First-principles data

Calculations on a 2D sheet of Mo<sub>2</sub>SSe<sub>3</sub> with PBE+rVV10L (remark: doubtful) yield an ionization potential of 5.3 eV.

With PBE, we obtain for a 2D sheet of WMoS<sub>2</sub>Se<sub>2</sub> an ionization potential of 5.5 eV.

With PBE, we obtain for a 2D sheet of Sb<sub>2</sub>Se<sub>2</sub>Te (biaxially strained in plane by +3%) an ionization potential of 5.7 eV.

With PBEsol, we obtain for a 2D sheet of ZrS<sub>2</sub> (in-plane uniaxial ε = +1.2%, ⊥ shortest lattice translation) an ionization potential of 6.4 eV.

With HSEsol, we obtain for a 2D sheet of InGaS<sub>2</sub> (biaxially strained in plane by +1%) (remark: doubtful) an ionization potential of 6.8 eV.

With PBEsol, we obtain for a 2D sheet of HfPtS<sub>2</sub>Se<sub>2</sub> (remark: doubtful) an ionization potential of 5.7 eV.

With r2SCAN, we obtain for a sheet of ZnSnS2 (remark: doubtful) an ionization potential of 6.2 eV.

With PBEsol, we obtain for a 2D sheet of GeBiInS<sub>4</sub> (remark: doubtful) an ionization potential of 6.3 eV.